DFT results

When Ag₂Cu₂Al (Imm2) (uniaxially strained by -1% along [100]) is calculated with LDA, the density of states within about 0.2 eV of the Fermi level is 0.269 states/eV per atom.
We ran PBEsol on Fe₂Mn₃Pt₂Ni (Amm2) and found that its volume is 12.2 Å³/atom.
When AgNiI4 (C2) is calculated with PBEsol, the lattice constant a is 8.526 Å, the lattice constant b is 10.98 Å, the lattice constant c is 6.014 Å, the density is 5.549 g/cm³, the mean distance to the nearest neighbour is 2.511 Å and the β of the conventional cell is 134.2 °.
We ran LDA on Ag₂Sc₂Te₃Se (Pc) and found that its calculated band gap is 1.48 eV.
We ran v2-sregTM on Ni2AgCuSn4 (P-3m1) and found that its density of states within about 0.2 eV of the Fermi level is 0.408 states/eV per atom.
When PbCuO2 (Cmmm) is calculated with r2SCAN, the lowest optical phonon at the zone centre (negative if imaginary) is -74.35 cm⁻¹.
We ran AM05 on BiAsO₄ (I4₁/amd) and found that its energy of formation is -1.24 eV/atom. In the lab, BiAsO4 (phase not stated) shows a formation enthalpy of -795.21 kJ/mol (298.15 K).
We ran r2SCAN on Cd₃NbAu₄ (P4/mmm) and found that its energy of formation is -0.19 eV/atom.
When AlGeTaO₆ (P4₂nm) is calculated with PBEsol, the elastic constant C13 is 151.8 GPa, the elastic constant C33 is 498.8 GPa, the elastic constant C44 is 132.7 GPa, the Poisson's ratio (Hill average) is 0.265, the longitudinal speed of sound in a polycrystal is 7.643 km/s and the transverse speed of sound in a polycrystal is 4.323 km/s.
We ran r2SCAN on Cr₃FeCo₄ (Pmm2) and found that its density of states within about 0.4 eV of the Fermi level is 0.970 states/eV per atom and its energy relative to the Fmm2 order is -0.845 meV/atom.
When RhNiSi3Ge (P21/m) is calculated with r2SCAN (remark: doubtful: the average over energy may be far from the value at the Fermi level itself, and can even change the other way), the density of states within about 0.4 eV of the Fermi level is 0.228 states/eV per atom.
We ran PBEsol+D3(BJ) on GeS₂ (P4₂/nmc) (remark: doubtful: it relaxed to a cell whose proportions differ from the given one's by over 8%) and found that its hole mass (harmonic mean over directions) is 1.172 m_e.